At the DFT-PBEsol level, V3GaC2 (P6_3/mmc) shows a bulk modulus of 219 GPa.

According to PET-OMat-S (machine-learned potential), Ir2Si3 (P-3m1) has a bulk modulus of 185 GPa.